Computed values

Formula & Space group & Case & Functional & Result & observed \\
\hline
ordered Mg₀.₇₅Zn₀.₂₅O & #166 & - & revTPSS & computed lowest direct bandgap 3.142 eV & - \\
Mg2SnSiN4 & I-4 & +2% biaxial strain in the (001) plane & GGA-PBEsol & mean atomic volume 12.3 Å^3/atom & - \\
ordered PbZr₀.₅Ti₀.₅O₃ & #123 & input structure: Cmmm, No. 65 & GGA-PBE & ΔE (vs. P4/mmm phase) 0.00 meV per atom & - \\
ordered In₀.₇₅Ga₀.₂₅S & #156 & - & revPBE+D3(BJ) & computed bandgap 0.95 eV & - \\
ordered Ga₀.₄Al₀.₆P₀.₆As₀.₄ & #8 & biaxially strained by -4.5% in the (100) plane, cell otherwise fixed & GFN1-xTB (tight binding) & strain-induced change in total energy 50.88 meV per atom; mean in-plane normal stress in the tension-positive convention -9.161 GPa & - \\
MgZrN₂ & #166 & - & PET-OMat-S+D3(BJ) (machine-learned potential) & shear modulus (VRH average) 130.9 GPa; Young's modulus E in the Hill approximation 318.1 GPa; c11 430.8 GPa; c12 99.53 GPa; c13 71.39 GPa; c33 339.5 GPa & - \\
ordered Hf₀.₅Zr₀.₅GeO₄ & #35 & - & GGA-PBEsol & hole eff. mass (directional harmonic avg.) 1.918 m_0 & - \\
ScBiO₃ & #9 & - & HSE & computed bandgap 3.82 eV & - \\
hcp cobalt metal & - & biaxially strained by -4.5% in the (0001) plane, cell otherwise fixed & GGA-PBE & net spin moment 1.54 Bohr magnetons per atom & unstrained Co (hexagonal, P63/mmc): saturation moment per atom = 1.715 μB (near 0 K) \\
TaSTe & #216 & - & r²SCAN & mean atomic volume 24.8 Å^3/atom & - \\
ordered CoGe₁.₇₅Si₀.₂₅ & #5 & uniaxial strain ε = -0.75% along [100] & GGA-PBE & computed bandgap 0.00 eV & - \\
GeBi₂Te₄ & - & two-dimensional (2D) nanosheet, isotropic in-plane strain of +1% & GGA-PBEsol & average nearest-neighbor distance 3.005 Å; z_max − z_min of the atomic positions 11.00 Å; shortest Bi nearest-neighbour distance 3.031 Å; largest Bi–ligand distance in the first coordination shell 3.226 Å & - \\